Calculated properties

Formula  System  Functional  Remark  Switching barrier E$_{b}$ [meV per formula unit]  Relative energy of the reversed state (initial state = 0, dopants not redistributed) [meV per formula unit]  P$_{s}$ along c (ΔP/2) [μC/cm2]
polar orthorhombic (Pca21) Hf$_{0.5}$Zr$_{0.5}$O$_{2}$ with Ti on 6.25% of the cation sites  (111) epitaxial film, biaxial strain of -2%, alloy modelled by one Hf$_{15}$Zr$_{15}$Ti$_{2}$O$_{64}$ SQS, spatially uniform switching by oxygen transit through the metal planes, via Pbcm  DFT (LDA)  not checked against measurements  115.1  -2.2  65.0
polar o-Hf$_{0.5}$Zr$_{0.5}$O$_{2}$ with 3.12% of the cations replaced by Mn and 1.56% of the O sites left vacant as compensation  fully relaxed, one Zr$_{16}$Hf$_{15}$MnO$_{63}$ SQS, uniform switching through the tetragonal P4_2/nmc structure  DFT (r2SCAN)  not checked against measurements  50.2  11.4  48.0
polar o-Hf$_{0.5}$Zr$_{0.5}$O$_{2}$ with 3.12% of the cations replaced by Ca and 1.56% of the O sites left vacant as compensation  (001) epitaxial film, biaxial strain of 0%, alloy modelled by one Zr$_{16}$Hf$_{15}$CaO$_{63}$ SQS, spatially uniform switching by oxygen transit through the metal planes, via Pbcm  DFT (LDA)  not checked against measurements  152.2  0.5  65.8
polar o-ZrO$_{2}$ with 6.25% of the cations replaced by Gd and 1.56% of the O sites left vacant as compensation  (111) layer under equibiaxial strain of -2%, one Zr$_{30}$Gd$_{2}$O$_{63}$ special quasi-random cell, domain-wall-free switching with interchange of spacer and polar sublayers  DFT (PBEsol)  not checked against measurements; the polar phase is strongly distorted  26.0  16.2  44.1